Calculated properties

Compound; Space group; Case; expt.; Theory; Work function [eV]
ZrTi2N; Cmmm; (100) surface, ending in ZrTi2N over ZrTi2N; -; r²SCAN; 4.17
URh2Ge2; I4/mmm; (101) surface, ending in U over Rh; -; r²SCAN; 2.53
(0001)-oriented rhombohedral NiFe5O8 surface; R-3m; terminated by Fe over 4 O; -; r²SCAN; 4.51
Zn2SnSiAs4; I-4; (101) surface, ending in half a plane of Zn over As; -; r²SCAN; 4.83
Co4Al3Si; P4/mmm; (100) surface, ending in 4 Co over Al3Si; -; r²SCAN; 4.25
tetragonal dichromium boride (Cr2B); I4/mcm; (101) surface, terminated by Cr over B; Cr2B (phase not stated): work function 2.58 eV (298 K); r²SCAN; 4.25
(111)-oriented cubic GaMo4Se8 surface; -; terminated by Mo over 3 Se; -; r²SCAN; 3.57
(110)-oriented tetragonal Mg2B25 surface; P-4n2; terminated by 2 B over 2 B and 2 B; -; r²SCAN; 4.66
(211)-oriented cubic Ba4Bi3 surface; I-43d; terminated by a half layer of Ba over Ba and Bi; -; r2SCAN+rVV10; 2.87
La3PdAg2In3; P-62m; (11-20) surface, ending in half a plane of In over PdAg2; -; r²SCAN; 4.06
(0001)-oriented hexagonal ZrRhSn surface; P-62m; terminated by Zr3Rh over Rh2Sn3; -; r²SCAN; 3.38
(100)-oriented cubic Zr3Au2Al surface; Fd-3m; terminated by a half layer of Zr over 4 Zr; -; r²SCAN; 3.62
(100)-oriented tetragonal La2Pd4InGa3 surface; P-4m2; terminated by LaPd2Ga2 over LaPd2InGa; -; r²SCAN; 3.88
(110)-oriented orthorhombic La4PSe3 surface; Cmmm; terminated by a half layer of Se over 2 La; -; r2SCAN+rVV10; 4.06
(101)-oriented tetragonal CaMnIrGe2 surface; I-4m2; terminated by a half layer of Ca over Ir; -; r²SCAN; 3.08
(0001)-oriented α-YbPdSn surface; -; terminated by Pd2Sn3 over Yb3Pd; -; r²SCAN; 4.61